Simulation summary

Q: What does RPBE on rescaled rev-vdW-DF2 geometries give for subsurface S_i in NbSi2(10-12) (Si termination) (areal sulfur concentration 1.0 nm⁻², lowest-energy configuration with the atom 2.15–4.3 Å below the surface) (remark: the same calculation in rev-vdW-DF2 missed its lab check on pure metals; metastable, as a structure with a displaced host atom lies over 1 eV lower)?
A: The E_abs(S) relative to gas-phase H2S minus H2 (negative = energetically favorable) is 4.28 eV and the ΔE vs. S(ads) is 5.94 eV.

Q: What does rev-vdW-DF2 give for H in a subsurface interstitial site below the Si-terminated (021) surface of C49-TiSi2 (axes a < c < b, 1.2 H atoms/nm², most stable site up to 2.37 Å deep) (remark: this method missed its lab check on pure metals; the real surface would probably be partly covered by its own adatoms)?
A: The hydrogen absorption energy E_abs referenced to gas-phase 1/2 H2 (negative values are exothermic) is 0.51 eV and the ΔE vs. H(ads) is 0.87 eV.

Task: estimate the rev-vdW-DF2 result for C absorbed interstitially just beneath the NiSi(010) surface with Ni/Si termination (in the b < a < c setting, C surface density 1.7 atoms/nm², most stable site at depth d, 2.15 Å ≤ d ≤ 4.3 Å) (remark: this method missed its lab check on pure metals; metastable, as a structure with a displaced host atom lies lower).
Answer: absorption energy E_abs (C from gaseous CH4 minus 2 H2, negative values exothermic) 3.64 eV and ΔE vs. C(ads) 1.88 eV